With TM, we obtain for ZrPtNi2Pd2 (Imm2) (remark: doubtful: the cell and its end members may not have kept one structure) an energy of mixing from ZrPtNi4 and ZrPtPd4 in the F-43m structure of 15.45 meV/atom.